DFT results

Co (space group P6₃/mmc, hexagonal), brittle cleavage along a (0001) sheet of Ru solutes occupying Co lattice sites, Γ_Ru = 4.78 nm⁻² (1 per 4 primitive 2D cells), cell charge q = 0, cleaved between atomic planes spaced by 1.98 Å / PBEsol (remark: not checked against measurements) / change in the rigid work of separation per Ru atom (from the pure crystal's) -0.04 eV / peak traction (in rigid separation) 36.0 GPa / relative change in the peak traction (from the pure crystal's) -0.8 %